Calculated properties

product complex of the gas-phase protolysis IrF6 + (CH3)3CNH2 → Ir((CH3)3CNH)F5 + HF, quartet electronic state | r²SCAN-D4//ωB97X-D3(BJ) (remark: not checked against measurements; strong spin-orbit coupling is left out) | enthalpy at 298 K with respect to the infinitely separated reactants -122.4 kJ/mol